Simulation summary

Within r²SCAN+rVV10 with HSE06 band edges, I41md NbP(101) on C2/m BaBiO3(10-1) (remark: this method failed a lab check: a barrier's change between two metals on one substrate) is found to have an electron barrier of -0.20 eV and a hole barrier of 0.79 eV. Within r²SCAN with HSE06 band edges, Dy on SiGe(001) (remark: 4f levels left out) is found to have an electron barrier of 0.30 eV and a hole barrier of 0.74 eV. In on BAs(110) was studied in r²SCAN with HSE06 band edges (remark: this method failed a lab check: a barrier's change between two contacts on one III–V crystal; this method failed a lab check: a barrier's change between two nitrides or other such compounds on Si or Ge), where its electron barrier equals 1.55 eV and its hole barrier equals 0.21 eV. Within r²SCAN with HSE06 band edges, Ti3Sb on H-terminated diamond(110) (remark: this method failed its lab check) is found to have an electron barrier of 4.92 eV and a hole barrier of 0.38 eV. Within r²SCAN+rVV10 with HSE06 band edges, the interface between Ni(111) and scheelite-structured CaWO4(001) is found to have an electron barrier of 1.52 eV. Within r²SCAN with HSE06 band edges, FeB4 on BeTe(001) (remark: this method failed its lab check) is found to have an electron barrier of 1.66 eV and a hole barrier of 0.75 eV. Within r²SCAN+rVV10 with HSE06 band edges, Fm-3m Pd(100) on a Fm-3m MgSe(100) substrate (remark: this method failed a lab check: a barrier's change between two metals on one substrate) is found to have an electron barrier of 0.63 eV and a hole barrier of 1.91 eV. In in place of Ge at the interface of NiGe(212) on Ge(001) (1.55×10¹⁴ per cm²) was studied in r2SCAN (remark: the Fermi level reaches a band edge; an idealized interface; this method failed its lab check), where its electron barrier equals 0.38 eV and its hole barrier equals -0.02 eV.